Calculated properties

* ordered Hf0.5Zr0.5O2 (Pc), W–vacancy complex (W(Hf)–V(O)), polar orthorhombic phase, Hf and Zr in alternate (001) planes, charge +1, spin 1/2, on the O site with 2 Hf and 2 Zr at a mean 2.19 Å, about C1 symmetry, nucleus: Hf with 7 O at 2.04 to 2.24 Å, 3.5 Å from the atom with the most spin: HSE06 hybrid DFT (remark: hardly checked against measurements for such a metal; the isotropic part lacks core polarization) hafnium-177 hyperfine interaction tensor eigenvalue closest to zero 14.9 MHz, principal component of A(¹⁷⁷Hf) with the second-largest magnitude 15.5 MHz, largest-magnitude principal value of the ¹⁷⁷Hf hyperfine tensor 17.5 MHz
* monoclinic HfO2 (P21/c), Y on Hf's site next to Y on Hf's site, charge -1, spin 1/2, about C1 symmetry, nucleus: Hf with 7 O at 2.05 to 2.21 Å, 2.09 Å from the atom with the most spin: HSE06 hybrid DFT (remark: a lower, rearranged state exists; the isotropic part lacks core polarization) hafnium-177 hyperfine interaction tensor eigenvalue closest to zero -20.4 MHz, principal component of A(¹⁷⁷Hf) with the second-largest magnitude -21.7 MHz, largest-magnitude principal value of the ¹⁷⁷Hf hyperfine tensor -23.4 MHz